Computed values

[ωB97X-D3(BJ)] gas-phase reaction Ru(C2H5)Cp(CO)2 + Si(NH2)(OSiH3)3 → Ru(NHSi(OSiH3)3)Cp(CO)2 + C2H6, second reactant: a molecular model of an amino group on oxide; surface modeled: silicon oxynitride: Ru-N bond length in the first product (bond formed by the reaction) = 2.08 Å, Ru-N Mayer BO (bond formed, product 1) = 0.70, Ru Hirshfeld charge (first product) = 0.39 e, length of the newly formed H–C bond in the second product = 1.10 Å, MBO of the newly formed H–C bond in product 2 = 0.98